First-principles data

At the PET-OMat-S (machine-learned potential) level, K2PdNiH6 (#164) shows a single-crystal elastic constant C44 of 6.30 GPa and a ν_VRH of 0.276.
According to SevenNet-0 (machine-learned potential), YScSn (#129) has a single-crystal elastic constant C44 of 16.98 GPa, a ν_VRH of 0.393, a v_L (polycrystal) of 4.146 km s⁻¹, a transverse wave speed c_T in a polycrystalline solid of 1.742 km s⁻¹ and a Debye temperature from elastic constants of 195.5 K.
At the PET-OMat-S (machine-learned potential) level, MnFe3Ni3 (R3m) shows a single-crystal elastic constant C44 of 58.64 GPa and a ν_VRH of 0.102.
According to Stillinger-Weber (force field), CdHg3ZnTe5 (#160) has a single-crystal elastic constant C44 of 13.79 GPa, a ν_VRH of 0.337, a v_L (polycrystal) of 3.039 km s⁻¹, a transverse wave speed c_T in a polycrystalline solid of 1.507 km s⁻¹ and a Debye temperature from elastic constants of 157.7 K.
At the rigid-ion Morse (force field) level, 9R-BaGeO3 (R-3m) shows a single-crystal elastic constant C44 of 53.37 GPa, a maximum zone-centre phonon frequency ω_max of the modelled cell of 882.2 1/cm, a ν_VRH of 0.276, a v_L (polycrystal) of 5.870 km s⁻¹, a transverse wave speed c_T in a polycrystalline solid of 3.265 km s⁻¹ and a Debye temperature from elastic constants of 458.4 K.
As measured, ZrO2 (P42/nmc) has a Poisson's ratio of 0.32 (tetragonal, ceramic). As measured, ZrO2 (phase not stated) has a longitudinal speed of sound of 7020 m/s (ceramic, sample density 5.70 g/cm3) and a transverse speed of sound of 3660 m/s (ceramic, sample density 5.70 g/cm3). At the DFT (PBEsol) level, zirconia (ZrO2) (#137) shows a single-crystal elastic constant C44 of 31.89 GPa, a ν_VRH of 0.326, a v_L (polycrystal) of 6.852 km s⁻¹, a transverse wave speed c_T in a polycrystalline solid of 3.482 km s⁻¹ and a Debye temperature from elastic constants of 521.0 K.
At the SevenNet-l3i5 (machine-learned potential) level, RuNi2Cu (P-6m2) shows a single-crystal elastic constant C44 of 45.09 GPa, a ν_VRH of 0.377, a v_L (polycrystal) of 5.618 km s⁻¹, a transverse wave speed c_T in a polycrystalline solid of 2.501 km s⁻¹ and a Debye temperature from elastic constants of 367.2 K.
According to PET-MAD-S 1.6 (machine-learned potential), Ta2Mo5 (#139) has a single-crystal elastic constant C44 of 89.07 GPa, a ν_VRH of 0.273, a v_L (polycrystal) of 4.998 km s⁻¹, a transverse wave speed c_T in a polycrystalline solid of 2.793 km s⁻¹ and a Debye temperature from elastic constants of 365.0 K.
According to SevenNet-0 (machine-learned potential), Y3IrCu2Al3 (#189) has a single-crystal elastic constant C44 of 22.50 GPa, a maximum zone-centre phonon frequency ω_max of the modelled cell of 298.9 1/cm, a ν_VRH of 0.385, a v_L (polycrystal) of 4.313 km s⁻¹, a transverse wave speed c_T in a polycrystalline solid of 1.865 km s⁻¹ and a Debye temperature from elastic constants of 233.1 K.
At the DFT (PBEsol) level, RbKSc2As2O (#107) shows a single-crystal elastic constant C44 of 13.37 GPa, a ν_VRH of 0.209, a v_L (polycrystal) of 4.256 km s⁻¹, a transverse wave speed c_T in a polycrystalline solid of 2.580 km s⁻¹ and a Debye temperature from elastic constants of 297.0 K.
At the PET-OMat-S (machine-learned potential) level, Ir12Co2Ru (#87) shows a single-crystal elastic constant C44 of 233.5 GPa, a maximum zone-centre phonon frequency ω_max of the modelled cell of 213.2 1/cm, an E_mix (ref. Ir4Co and Ir4Ru, both I4/m) of 5.988 meV/atom, a ν_VRH of 0.233, a v_L (polycrystal) of 5.319 km s⁻¹ and a transverse wave speed c_T in a polycrystalline solid of 3.137 km s⁻¹.
According to SevenNet-0 (machine-learned potential), Hf3Pd2In3 (P-62m) has a single-crystal elastic constant C44 of 24.86 GPa, a ν_VRH of 0.422, a v_L (polycrystal) of 3.670 km s⁻¹, a transverse wave speed c_T in a polycrystalline solid of 1.344 km s⁻¹ and a Debye temperature from elastic constants of 166.4 K.
According to EAM (force field), Pt3Ag5 (#123) has a single-crystal elastic constant C44 of 48.48 GPa, a ν_VRH of 0.359, a v_L (polycrystal) of 3.537 km s⁻¹, a transverse wave speed c_T in a polycrystalline solid of 1.659 km s⁻¹ and a Debye temperature from elastic constants of 220.0 K.
According to DFT (PBEsol), BaPt2In (P63/mmc) has a single-crystal elastic constant C44 of 13.44 GPa, a ν_VRH of 0.321, a v_L (polycrystal) of 2.996 km s⁻¹, a transverse wave speed c_T in a polycrystalline solid of 1.539 km s⁻¹ and a Debye temperature from elastic constants of 175.1 K.
At the EAM (force field) level, TiFe2Al5 (#139) shows a single-crystal elastic constant C44 of 41.32 GPa, a ν_VRH of 0.322, a v_L (polycrystal) of 5.794 km s⁻¹, a transverse wave speed c_T in a polycrystalline solid of 2.967 km s⁻¹ and a Debye temperature from elastic constants of 394.6 K.
According to DFT (PBEsol), InAl2BAs4 (R3m) has a single-crystal elastic constant C44 of 33.52 GPa, a ν_VRH of 0.290, a theoretical Vickers hardness (H_v, empirical model) of 5.365 GPa, a v_L (polycrystal) of 5.134 km s⁻¹, a transverse wave speed c_T in a polycrystalline solid of 2.790 km s⁻¹ and a Debye temperature from elastic constants of 331.8 K.
According to DFT (r2SCAN), YInSe2 (R3m) has a single-crystal elastic constant C44 of 14.49 GPa, a ν_VRH of 0.286, a v_L (polycrystal) of 3.488 km s⁻¹, a transverse wave speed c_T in a polycrystalline solid of 1.908 km s⁻¹ and a Debye temperature from elastic constants of 206.6 K.
According to PET-MAD-S 1.6 (machine-learned potential), Nb3V8Ru (#160) has a single-crystal elastic constant C44 of 53.84 GPa and a ν_VRH of 0.351.
According to DFT (r2SCAN), Au2InAlTe4 (I-42m) has a single-crystal elastic constant C44 of 22.98 GPa, a ν_VRH of 0.354, a v_L (polycrystal) of 3.293 km s⁻¹, a transverse wave speed c_T in a polycrystalline solid of 1.567 km s⁻¹ and a Debye temperature from elastic constants of 165.8 K.
According to DFT (PBEsol), Ba2LaRh (#129) has a single-crystal elastic constant C44 of 9.49 GPa, a ν_VRH of 0.254, a v_L (polycrystal) of 2.561 km s⁻¹, a transverse wave speed c_T in a polycrystalline solid of 1.470 km s⁻¹ and a Debye temperature from elastic constants of 142.5 K.
According to DFT (PBEsol), NaRhF6 (Fm-3m) has a single-crystal elastic constant C44 of 2.62 GPa, a largest local magnetic moment (spin contribution) of 1.029 Bohr magnetons, a ν_VRH of 0.343, a v_L (polycrystal) of 3.285 km s⁻¹, a transverse wave speed c_T in a polycrystalline solid of 1.605 km s⁻¹ and a Debye temperature from elastic constants of 204.8 K.
According to DFT (PBEsol), NbCo2Cu (#225) has a single-crystal elastic constant C44 of 133.5 GPa and a ν_VRH of 0.386.
According to DFT (r2SCAN), SrOs2O6 (#162) has a single-crystal elastic constant C44 of 40.05 GPa, a ν_VRH of 0.345, a v_L (polycrystal) of 4.527 km s⁻¹, a transverse wave speed c_T in a polycrystalline solid of 2.202 km s⁻¹ and a Debye temperature from elastic constants of 305.5 K.
At the SevenNet-0 (machine-learned potential) level, SrCa2LaNi8 (R3m) shows a single-crystal elastic constant C44 of 22.74 GPa, a maximum zone-centre phonon frequency ω_max of the modelled cell of 229.0 1/cm, an E_mix (ref. Ca3LaNi8 and Sr3LaNi8, both R3m) of 6.770 meV/atom, a ν_VRH of 0.365, a v_L (polycrystal) of 4.383 km s⁻¹ and a transverse wave speed c_T in a polycrystalline solid of 2.023 km s⁻¹.